Simulation summary

DFT-HSE06 gives ZrTiCo₂Cu₂In₂ (space group P-4m2) (+1.6% isotropic strain within the (110) plane) a volume of 15 Å³ per atom.
DFT-PBEsol gives Ba2Bi (space group I4/mmm) a density of states within about 0.2 eV of the Fermi level of 0.720 states/eV per atom.
DFT (LDA) predicts that InAlO₃ (space group Pm-3m) (remark: without LO-TO splitting) has a top optical phonon of 814 cm⁻¹.
RPA@r2SCAN gives ordered Hf₀.₅Zr₀.₅N (space group R-3m) an energy relative to the P63/mmc structure of 48.27 meV/atom.